Calculated properties

ScCu3O6 in Cmmm, No. 65 was studied in SevenNet-0 (machine-learned potential), where its wavenumber of the lowest-lying optical phonon at the Brillouin zone centre (negative if imaginary) equals 100.3 cm-1.

PbCd4Se5 in R3m, No. 160 (on the lattice of PbCd4S5) was studied in TPSS, where its computed bandgap equals 1.16 eV.

Within PET-OMAD-S (machine-learned potential), RuPtP in F-43m (+0.5% biaxial strain in the (110) plane) is found to have a cell volume per atom of 14.3 Å³/atom.

Within PBEsol, ordered Hf0.5Ti0.5Ir2Zn in I-4m2, No. 119 (+0.8% biaxial strain in the (001) plane) is found to have a cell volume per atom of 14.6 Å³/atom.

Within r2SCAN, Ti8CoPd3 in P4/mmm, No. 123 (+3% biaxial strain in the (110) plane, other dimensions held) is found to have a DOS near EF (about ±0.4 eV) of 0.757 states/eV per atom, a spin polarisation near the Fermi level of 2.48 % and a max. atomic spin moment ms of 1.310 Bohr magnetons.

Mn3CuAl4 in Pmmm, No. 47 (+2.4% biaxial strain in the (001) plane) was studied in r²SCAN+SOC, where its DOS near EF (about ±0.2 eV) equals 0.524 states/eV per atom, its max. atomic spin moment ms equals 3.089 Bohr magnetons and its highest atom-resolved orbital moment mL in absolute value equals 0.017 Bohr magnetons.

Within r2SCAN, Lu4CO3 in Cmmm, No. 65 (-4.5% biaxial strain in the (001) plane) (remark: doubtful) is found to have an elastic strain energy of 67.64 meV per atom.

Within r2SCAN, TaRhCoCu in F-43m, No. 216 is found to have a B0 of 242 GPa.

Within PBEsol, Ru6Al2GaB6 in C2/m, No. 12 is found to have a formation energy per atom of -0.33 eV per atom.

Sc2Co9Ga in P4/mmm, No. 123 was studied in LDA (remark: doubtful: it includes the strain energy of another functional's geometry), where its formation energy per atom equals -0.10 eV per atom.

Within SCAN, Mo3Al4 in I4/mmm, No. 139 is found to have a computed bandgap of 0.00 eV.

CaCuSb2 in P4/nmm, No. 129 was studied in PET-OMat-S (machine-learned potential), where its formation energy per atom equals -0.47 eV per atom.

Ni2Ge in Pnma was studied in r2SCAN, where its computed bandgap equals 0.00 eV.

HfPtS3Te in P3m1, No. 156 (+4.5% uniaxial strain along [0001]) was studied in r²SCAN+rVV10 (remark: doubtful), where its directionally averaged hole effective mass (harmonic mean) equals 2.988 m_e.

ordered ZnSe0.2Te0.8 in I-4m2, No. 119 was studied in WC, where its computed bandgap equals 1.00 eV.

C10H8I2N2Pt in C2/c, No. 15 (at 1.5 GPa) was studied in r²SCAN+D3(BJ)-ATM (remark: doubtful), where its electron effective mass equals 2.55 m_e.

Within PET-MAD-S 1.6 (machine-learned potential), ordered Cd2Ge0.5Si0.5O4 in P2/m, No. 10 (+0.8% biaxial strain in the (010) plane) is found to have a cell volume per atom of 11.2 Å³/atom.

IrGa2 in C2/m, No. 12 was studied in TM, where its DOS near EF (about ±0.2 eV) equals 0.243 states/eV per atom.

BaNaSeF in P4/nmm, No. 129 was studied in PBEsol, where its B0 equals 40 GPa.

Al3Ga4N4As3 in Imm2, No. 44 (on the lattice of Al3Ga4N4P3) was studied in PBEsol, where its DOS near EF (about ±0.4 eV) equals 0.110 states/eV per atom.

KAt in P63/mmc was studied in PET-MAD-S 1.6 (machine-learned potential), where its energy relative to the rock-salt phase equals 83.94 meV per atom.

Within rev-vdW-DF2, ordered TiSTe0.5Se0.5 in Pmc21, No. 26 is found to have a cell volume per atom of 21.9 Å³/atom.

Within LDA, 2H-niobium(IV) selenide in P63/mmc, No. 194 (+1.5% uniaxial strain along [1-100]) is found to have a DOS near EF (about ±0.2 eV) of 0.971 states/eV per atom.

Within vdW-DF3-opt1, Sr3ZrTi2O9 in Cmmm, No. 65 (at 6 GPa) is found to have a cell volume per atom of 12.2 Å³/atom.